Simulation summary

compound, symmetry, system, functional, remark, result
BiAsO4, I41/a, "neutral Cu interstitial, 24-atom cell, from the pure elements", SevenNet-l3i5+D3(BJ) (machine-learned potential), -, formation enthalpy 2.86 eV
half-Heusler TiCoSb, F-43m, -, PBEsol, -, electron band mass 2.07 m₀
ordered In0.5Ga0.5Se, #164, "2D sheet, 1-layer slab", r2SCAN+D3(BJ), doubtful: it includes the strain energy of another functional's geometry, E_form -0.60 eV per atom
MoWCSi, #156, "neutral C vacancy defect, vs. pure elements, 36 atoms/cell", PBEsol, -, formation enthalpy 1.77 eV
MgCdGa2Al2O8, Imm2, "neutral Mg-on-Al antisite, 28-atom cell", r2SCAN, -, "avg. 1NN radial relaxation around the defect (+ outward, − inward) 0.122 angstrom; largest displacement magnitude among host-lattice atoms 0.173 angstrom"
FeB-type NiY, -, "(010) surface, 4.1 Å thin film", PBEsol, -, surface energy γ 1.37 J/m^2
tetragonal Fe2BaAs2, #139, "(101) surface, 11.4 Å thin film", LDA, doubtful: it includes the strain energy of another functional's geometry, surface energy γ 1.50 J/m^2
ordered Zr0.5Ti0.5Si, #31, "(110) surface, 9.7 Å thin film", PBEsol, -, work function Φ 4.18 eV